[r2SCAN with hybrid band edges] Ge with an amorphous Ta2O5 overlayer (remark: a learned potential made the glass; this method failed its lab check): CBO (Ta2O5 relative to Ge) = 1.592 eV, VBO (barrier for holes) = 3.469 eV
[r2SCAN+rVV10] P42/mnm RuO2(110) on P42/mnm IrO2(110): interface separation energy = 3.81 J m⁻², shortest nearest-neighbor distance across the interface = 1.93 Å, work function difference (RuO2 minus IrO2) = -0.56 eV
[HSE06 + spin-orbit coupling] GaN/Ga0.5Al0.5N heterojunction grown on GaN(0001): conduction band lineup (Ga0.5Al0.5N measured from GaN) = 0.559 eV, calculated band gap of GaN = 3.223 eV, calculated band gap of Ga0.5Al0.5N = 4.121 eV
[r2SCAN+rVV10] Ag(001)/Sr-terminated SrMoO3(001) stack: work of interfacial separation per unit area = 0.98 J m⁻², W_adh (upper limit 2 × metal surface energy) = 0.98 J m⁻², contact angle (CA) = 104 deg
[r2SCAN with hybrid band edges] 4H-SiC with an amorphous Sc0.7Hf0.3ON0.43 overlayer (remark: a learned potential made the glass): VBO (barrier for holes) = 0.972 eV
[r2SCAN+rVV10] AgInS2(101) with a KYS2(0001) overlayer: interface separation energy = 0.26 J m⁻², shortest nearest-neighbor distance across the interface = 3.12 Å, interface dipole Δ = -2.72 eV
[r2SCAN+rVV10 with HSE06 band edges] Ir(111)/Ta2O5(110) stack: n-SBH = 2.17 eV
[r2SCAN] TaSi2 on Si(001), with segregated Sr: interfacial energy σ = 1.41 J m⁻²
[r2SCAN+rVV10] La2Si2O7(011) with a VRh3(110) overlayer (remark: this method failed a lab check: work of separation): interface separation energy = 1.55 J m⁻²
[r2SCAN+rVV10 with HSE06 band edges] Pd4S(100) on top of cubic ZrO2(110) (remark: this method failed a lab check: a barrier's change between two metals on one substrate): n-SBH = 2.11 eV, p-SBH = 2.89 eV
[r2SCAN+rVV10] MnGa(001) with an AuSn(10-10) overlayer: interface separation energy = 2.43 J m⁻², shortest nearest-neighbor distance across the interface = 2.66 Å
[r2SCAN with HSE06's opening] amorphous SiO2/predominantly crystalline HfO2 with an oxide layer of 75% tungsten and 25% ytterbium (remark: a learned potential made the glass; 4f levels left out): calculated slab band gap = 3.761 eV
[r2SCAN with HSE06 band edges] NbH2 deposited on c-BN(001) (remark: this method failed its lab check): n-SBH = 2.96 eV, p-SBH = 2.82 eV
[r2SCAN] Pt3Pb/amorphous HfO2 (remark: a learned potential made the glass): vacuum work function of the separated metal slab = 4.283 eV, unrelaxed W_sep = 0.774 J m⁻²
[r2SCAN] P_Si at the PtSi(001)/Si(001) interface, 0.84×10¹⁴ per cm² (remark: an idealized interface; this method failed its lab check): energy with respect to the main interfacial site when replacing Si in the silicon interior = 0.91 eV, substitutional impurity energy in the seventh atomic plane of silicon, referenced to the principal interface site = 0.68 eV, relative energy (Si site in the 3rd Si atomic layer vs. main interface site) = 0.20 eV, ΔE (substituting for Si in Si atomic layer 2, relative to the main interface site) = 0.08 eV, ΔE vs. main interface site (Si site, atomic layer 1 of Si) = 0.00 eV, energy at the Si site in bulk PtSi relative to the main interface site = 1.82 eV
[HSE06 + spin-orbit coupling] GaN/Ga0.8125Al0.1875N heterojunction grown on AlN(0001) (remark: this method failed a lab check: barrier for holes): valence band lineup (GaN measured from Ga0.8125Al0.1875N) = 0.148 eV